{"formula": "a free-standing (011) film of 8 cation layers cut from polar orthorhombic (Pca21) HfO2", "case": "polar axis c, with 4 H2O taken up on each face per 37 Å² cell", "xc": "r2SCAN+rVV10", "remark": "this method missed its lab check; includes the effect of the field from its faces' net charge; the bare film is only metastable", "energy change from the bare film (per H2O taken up, negative if favorable) [eV]": -1.421}